DFT results

In₂Pd₂Y (P2₁/m); r²SCAN; elastic stiffness constant C46: -0.9 GPa
Ca₂GeP₂ (P2₁/c); r²SCAN; energy above the convex hull: 60 meV atom⁻¹; cohesive energy (E_coh): 3.93 eV atom⁻¹; density: 3.14 g cm⁻³
BiSn₂Sr (P4/mmm); r2SCAN+rVV10; bulk modulus B_0: 46 GPa
CoNdSi₃ (I4mm); r²SCAN; closest Co–Si contact distance: 2.25 Å; closest Nd–Si contact distance: 3.00 Å